{"formula": "InGaS3", "sg": "R3c", "case": "(11-20) surface, 6.4 Å film", "xc": "r2SCAN", "ionisation energy [eV]": 6.50}
{"formula": "sodium sulphate-V (010)", "case": "film thickness 12.2 Å", "xc": "PBEsol", "ionisation energy [eV]": 6.43}
{"formula": "VMo2ReS8", "case": "2D form", "xc": "PBE", "ionisation energy [eV]": 5.74}
{"formula": "chalcopyrite copper indium sulfide (110)", "case": "film thickness 5.9 Å", "xc": "WC", "ionisation energy [eV]": 5.28, "experimental value": "CuInS2 (I-42d): ionisation energy = 5.05 eV"}
{"formula": "Sb2SSeTe (010)", "sg": "No. 11", "case": "film thickness 4.1 Å", "xc": "rVV10", "ionisation energy [eV]": 5.32}
{"formula": "MgCdS2", "sg": "P3m1", "case": "(11-20) surface, 8.2 Å film", "xc": "PBE", "ionisation energy [eV]": 6.34}
{"formula": "CdPbSTe (11-20)", "sg": "No. 160", "case": "film thickness 4.2 Å", "xc": "LDA", "ionisation energy [eV]": 5.24}
{"formula": "ordered Ge0.25Si0.75 (110)", "sg": "No. 63", "case": "H-capped slab of thickness 12.7 Å", "xc": "r2SCAN", "ionisation energy [eV]": 4.80}